Simulation summary

| formula | symmetry | case | method | surface formation energy of the most stable termination of the (012) facet at the upper limit of the tin chemical potential [J/m2] |
|---|---|---|---|---|
| ZrSn3O8 | P21212, orthorhombic | face: (0 1 2), rich: Sn | r²SCAN | 0.67 |